Calculated properties

RPA@r2SCAN predicts that SrSiSO6 (P312) has an energy of formation of -2.22 eV/atom. PBEsol gives orthorhombic Ge1 Ti1 Zr1 (Ima2) (fixed TiNbGe cell) a calculated band gap of 0.00 eV. r2SCAN gives tetragonal Al1 Sb3 Zr2 (P-4m2) a density of states within about 0.2 eV of the Fermi level of 0.337 states/eV per atom, a Drude plasma energy (mean over directions) of 3.757 eV, a Drude plasma energy (in the basal plane) of 4.466 eV, a Drude plasma energy (along c) of 1.564 eV, a resistivity times mean free path, ρλ (mean over directions) of 22.80 10⁻¹⁶ Ω m² and a resistivity times mean free path, ρλ (in the basal plane) of 16.14 10⁻¹⁶ Ω m². PBEsol predicts that hexagonal Ga3 Ge2 Mg3 Ru1 (P-62m) has a density of states within about 0.2 eV of the Fermi level of 0.273 states/eV per atom, a shear modulus (Hill average) of 36.43 GPa, a Young's modulus (Hill average) of 94.16 GPa, an elastic constant C11 of 125.6 GPa, an elastic constant C12 of 64.35 GPa and an elastic constant C13 of 49.62 GPa. r2SCAN gives hexagonal Ag1 Al2 Cu1 O4 (P-6m2) (-1.2% equibiaxial strain in (0001)) a static permittivity of 9.7. PBEsol predicts that orthorhombic C3 Ta1 Zr2 (Immm) has an energy of formation of -0.89 eV/atom. r2SCAN predicts that CaNiZn4 (P-6m2) has a volume of 16.2 Å³/atom. optPBE-vdW predicts that triclinic Br3 Cl1 K1 O1 V1 (P1) (-0.75% equibiaxial strain in (001)) has a volume of 26.5 Å³/atom.